Calculated properties

| crystal | space group | system | method | result |
|---|---|---|---|---|
| Fe3Co4NiB4 | Cmm2, no. 35 | substitutional manganese impurity at the iron site (next to 4 B, 8 Co, 1 Fe and 2 Ni), on 1 of 9 sublattice sites | r2SCAN | substitution energy -0.23 eV |
| Ti4Co7Si6 | Im-3m, no. 229 | neutral cobalt-on-titanium antisite, supercell of 34 atoms | r2SCAN | net spin moment of the cell 2.987 μB; largest spin moment on one atom 1.919 μB |
| HfZrTaSi6 | P2, no. 3 | neutral zirconium monovacancy, supercell of 36 atoms | LDA | density of states within about 0.4 eV of the Fermi level 0.348 states/eV per atom |
| La2ScIr4Ga3 | C222, no. 21 | - | MS0 | density of states within about 0.4 eV of the Fermi level 0.525 states/eV per atom |